Calculated properties

[PBEsol] body-centered cubic Nb: electronic density of states near the Fermi level (within about 0.4 eV) = 1.421 states/eV per atom